Computed values

formula & case & functional & remark & result \\
\hline
clean (100) surface of TiN & inhibitor layer of pinacolborane (bound by HBpin → HBpin*), 1.78 nm² supercell, coverage of 0.6 molecules/nm² & transition-state theory on optB88-vdW//r²SCAN+rVV10 & r2SCAN+rVV10 missed its lab check on layers' densities and losses; its electronic state is in doubt & log10(k$_{des}$/s⁻¹) for molecular desorption at 150 °C 0.7; log10(k$_{des}$/s⁻¹) for molecular desorption at 250 °C 4.1; log10(k$_{des}$/s⁻¹) for molecular desorption at 350 °C 6.4; log10(k$_{des}$/s⁻¹) for molecular desorption at 450 °C 8.0 \\
bare Cu(111) & (tert-butylimido)tris(dimethylamido)tantalum adsorbed on a full inhibitor layer of aniline (bound by aniline → C6H6N* + ½ H2; 5.4 per nm²), 1.48 nm² cell & transition-state theory on r²SCAN+rVV10 & not checked against measurements; with estimated vibrations & log10(k$_{des}$/s⁻¹) for molecular desorption at 150 °C 12.8 \\
amorphous SiO$_2$ with 4.1 OH per 100 Å² of surface & bis(1-dimethylamino-2-propoxo)nickel adsorbed on a full inhibitor layer of (dimethylamino)trimethylsilane (bound by SiMe3(NMe2) + H* → SiC3H9* + C2H7N; 2.8 per nm²), supercell area of 1.45 nm² & transition-state theory on ωB97M-V//r²SCAN+rVV10 & not checked against measurements; crowded by its periodic images; one patch of a glass that a learned potential made; the slab has a lower form; with estimated vibrations & log10(k$_{des}$/s⁻¹) for molecular desorption at 150 °C 12.0 \\
amorphous HfO$_2$ with 6.7 OH per 100 Å² of surface & SiH3Cl adsorbed, supercell area of 1.19 nm² & transition-state theory on rev-vdW-DF2//r²SCAN+rVV10 & not checked against measurements; one patch of a glass that a learned potential made & log10(k$_{des}$/s⁻¹) for molecular desorption at 150 °C 12.1 \\
clean Ru(0001) & H2 adsorbed on a full inhibitor layer of 1-hexyne (bound by BuCCH → C6H9* + ½ H2; 6.3 per nm²), supercell area of 1.57 nm² & transition-state theory on rev-vdW-DF2//r²SCAN+rVV10 & r2SCAN+rVV10 missed its lab check on layers' densities and losses & log10(k$_{des}$/s⁻¹) for molecular desorption at 150 °C 12.1; log10(k$_{des}$/s⁻¹) for molecular desorption at 250 °C 12.0; log10(k$_{des}$/s⁻¹) for molecular desorption at 350 °C 11.9; log10(k$_{des}$/s⁻¹) for molecular desorption at 450 °C 11.9 \\
amorphous MoO3 with 4.1 OH per nm² (a model of molybdenum's native oxide), carrying the product of MoOCl4 → MoOCl3* + Cl* & H2 adsorbed, supercell area of 1.46 nm² & transition-state theory on optB88-vdW//r²SCAN+rVV10 & not checked against measurements; one patch of a glass that a learned potential made; the precursor's own reaction is doubtful & log10(k$_{des}$/s⁻¹) for molecular desorption at 150 °C 12.0; log10(k$_{des}$/s⁻¹) for molecular desorption at 250 °C 11.8; log10(k$_{des}$/s⁻¹) for molecular desorption at 350 °C 11.7; log10(k$_{des}$/s⁻¹) for molecular desorption at 450 °C 11.6 \\
a-WO$_3$ with 4.1 OH/nm² (W native oxide model) & H2 adsorbed on a full inhibitor layer of trimethoxy(propyl)silane (bound by Si(nPr)(OMe)3 + H* → SiC5H13O2* + CH4O; 2.0 per nm²), supercell area of 1.46 nm² & transition-state theory on ωB97M-V//r²SCAN+rVV10 & r2SCAN+rVV10 missed its lab check on layers' densities and losses; one patch of a glass that a learned potential made & log10(k$_{des}$/s⁻¹) for molecular desorption at 150 °C 12.7; log10(k$_{des}$/s⁻¹) for molecular desorption at 250 °C 12.7; log10(k$_{des}$/s⁻¹) for molecular desorption at 350 °C 12.7; log10(k$_{des}$/s⁻¹) for molecular desorption at 450 °C 12.6 \\
wurtzite CoO(0001) with 5.7 bridging OH per nm² (a model of cobalt's native oxide) & tetrakis(dimethylamido)hafnium adsorbed on a full inhibitor layer of ethanol (bound by EtOH + OH* → C2H5O* + H2O; 5.7 per nm²), 1.40 nm² cell & transition-state theory on r²SCAN+rVV10 & not checked against measurements; with estimated vibrations & log10(k$_{des}$/s⁻¹) for molecular desorption at 150 °C 12.6 \\
amorphous Ta$_2$O$_5$ with 4.7 OH per square nanometre, following O-H* + MoOCl$_4$ → O-MoOCl$_3$* + HCl & H2 adsorbed, supercell area of 1.27 nm² & transition-state theory on ωB97M-V//r²SCAN+rVV10 & not checked against measurements; one patch of a glass that a learned potential made; the precursor's own reaction is doubtful; the slab has a lower form & log10(k$_{des}$/s⁻¹) for molecular desorption at 150 °C 12.9; log10(k$_{des}$/s⁻¹) for molecular desorption at 250 °C 12.9; log10(k$_{des}$/s⁻¹) for molecular desorption at 350 °C 12.9; log10(k$_{des}$/s⁻¹) for molecular desorption at 450 °C 12.9 \\
amorphous Al$_2$O$_3$ with 7.2 OH per 100 Å² of surface & H2 adsorbed on a full inhibitor layer of butyltrihydroxysilane (bound by Si(nBu)(OH)3 + OH* → SiC4H11O3* + H2O; 3.6 per nm²), supercell area of 1.11 nm² & transition-state theory on ωB97M-V//r²SCAN+rVV10 & r2SCAN+rVV10 missed its lab check on layers' densities and losses; one patch of a glass that a learned potential made; the slab has a lower form & log10(k$_{des}$/s⁻¹) for molecular desorption at 150 °C 12.7; log10(k$_{des}$/s⁻¹) for molecular desorption at 250 °C 12.6; log10(k$_{des}$/s⁻¹) for molecular desorption at 350 °C 12.5; log10(k$_{des}$/s⁻¹) for molecular desorption at 450 °C 12.4 \\
Cu2O(100) with 5.6 bridging OH per nm² (a model of copper's native oxide), carrying the product of CoCp(CO)2 → C7H4CoO2* + H* (by C-H scission) & H2 adsorbed, supercell area of 1.43 nm² & transition-state theory on optB88-vdW//r²SCAN+rVV10 & not checked against measurements; the precursor's own reaction is doubtful & log10(k$_{des}$/s⁻¹) for molecular desorption at 150 °C 12.8; log10(k$_{des}$/s⁻¹) for molecular desorption at 250 °C 12.9; log10(k$_{des}$/s⁻¹) for molecular desorption at 350 °C 13.0; log10(k$_{des}$/s⁻¹) for molecular desorption at 450 °C 13.0 \\
clean W(110) & (cyclopentadienyl)tris(dimethylamido)hafnium adsorbed on a full inhibitor layer of hexanethiol (bound by HexSH → C6H13S* + ½ H2; 6.1 per nm²), supercell area of 1.48 nm² & transition-state theory on optB88-vdW//r²SCAN+rVV10 & not checked against measurements; with estimated vibrations & log10(k$_{des}$/s⁻¹) for molecular desorption at 150 °C 11.3; log10(k$_{des}$/s⁻¹) for molecular desorption at 250 °C 12.8 \\
4H-SiC(0001) with 1 ML of H (one atop each surface Si) & tetrakis(ethylmethylamido)hafnium adsorbed, supercell area of 1.56 nm² & transition-state theory on ωB97M-V//r²SCAN+rVV10 & not checked against measurements; on the hexagonally stacked one of this polytype's two terraces & log10(k$_{des}$/s⁻¹) for molecular desorption at 150 °C 10.5; log10(k$_{des}$/s⁻¹) for molecular desorption at 250 °C 12.1 \\